Simulation summary

formula; space group; method; electron band mass [m_0]
C11H24Cl6Ga2Te2; P-1; rVV10; 1.80